DFT results

- VO(SO4)·H2O (P212121): r²SCAN+U magnetization 0.11 T
- FeCo4 (R-3m): r²SCAN magnetization 2.20 T, spin polarization ratio at the Fermi level -64 % [experiment: Fe0.2Co0.8 (alloy): saturation moment per atom = 1.95 μB]
- CaLa2Rh (R-3m): r²SCAN magnetization 0.036 T, spin polarization ratio at the Fermi level 10 %
- CsMnUS3 (Cmcm): r²SCAN+rVV10 magnetization 0.14 T, spin polarization ratio at the Fermi level -100 %
- CrNiIr2 (Pmmm): r²SCAN magnetization 0.20 T, spin polarization ratio at the Fermi level -22 %
- CuPu3S6 (Cmc21): r²SCAN magnetization 0.67 T, spin polarization ratio at the Fermi level 100 %
- SrY2In2 (P4/mbm): r²SCAN magnetization 0.039 T, spin polarization ratio at the Fermi level 23 %
- Ni4As3Se5 (R3): r²SCAN magnetization 0.041 T, spin polarization ratio at the Fermi level -7 %
- Rb2KTiCl6 (Immm): r²SCAN+U+rVV10 magnetization 0.039 T
- V8Cr2Mn (C2/m): r²SCAN magnetization 0.16 T, spin polarization ratio at the Fermi level 0.0 %
- CsBaFe2Cl8 (C2/m): r²SCAN+U+rVV10 magnetization 0.28 T, spin polarization ratio at the Fermi level -100 %
- La6InGa (P4/mmm): r²SCAN magnetization 0.060 T, spin polarization ratio at the Fermi level 14 %
- Rb4LiCe3Se8 (R-3m): r²SCAN+rVV10 magnetization 0.023 T, spin polarization ratio at the Fermi level 100 %
- NaCaTiCl6 (C2/c): r²SCAN+U+rVV10 magnetization 0.052 T
- Ti4PdBi (C2/m): r²SCAN magnetization 0.070 T, spin polarization ratio at the Fermi level 17 %
- K3Na2PuO6 (C2/m): r²SCAN magnetization 0.063 T